DFT results

compound & space group & theory & e-ph resistivity at 300 K (I ∥ ab) [μΩ cm] & phonon resistivity ρph parallel to c at T = 300 K [μΩ cm] & total EPC strength λ & electron mean free path (EMFP) at 300 K [nm] \\
\hline
LaCoNiB2 & I-4m2 & r2SCAN meta-GGA & 20.95 & 11.51 & 0.247 & 9.612 \\